Crystal, Symmetry, System, Method, Remark, Formation energy from the elements [eV atom⁻¹]
Pt3Au3NiSn, Amm2, -, DFT (PBEsol), -, -0.09
CdMnSSe, Pmm2, spins ferromagnetic, HSE06 hybrid DFT, doubtful: it includes the strain energy of another functional's geometry, -0.91